Simulation summary

compound & case & method & remark & result \\
\hline
hydroxylated wurtzite ZnO(0001) with 5.6 bridging OH/nm² & reaction OH* + NH3 → NH2* + H2O (surface group's replacement), surface supercell of 1.08 nm² & r2SCAN+rVV10 & the polar slab has an unscreened field & Bader charge of the reacting O atom at the transition state -1.26 e; Bader charge of the reacting N atom at the transition state -1.22 e; Bader charge of the reacting H atom at the transition state 0.59 e \\
Ir(111) bearing 8.8 terrace O per nm² & etch step *IrO2 + *O → IrO3(g) (the Ir is an adatom, and takes O from the terrace), cell area 1.02 nm² & r2SCAN+rVV10 & its electronic state is in doubt & Bader charge of the reacting O atom at the transition state -0.76 e \\
α-cristobalite SiO$_{2}$(101) slab with 4.9 single Si–OH groups per square nanometer of surface & reaction Y-O-H* + GaMe3 → Y-O-GaMe2* + CH4 (next cycle's ligand exchange; following O-H* + YCp3 → O-Y(C5H5)2* + CpH and then O-Y(C5H5)2* + H2O → O-Y(C5H5)(OH)* + CpH and then O-Y(C5H5)(OH)* + H2O → O-Y(OH)2* + CpH; the grafted Y is bonded to three O and one OH of the surface), simulation cell of area 1.63 nm² & r2SCAN+rVV10 & a surface group had already gained or lost an atom, unlike in the equation; the starting fragment isn't quite the equation's; charges from the smooth valence density & Bader charge of the reacting O atom at the transition state -1.33 e; Bader charge of the reacting H atom at the transition state 0.43 e; Bader charge of the reacting Ga atom at the transition state 1.43 e; Bader charge of the reacting C atom at the transition state -0.33 e \\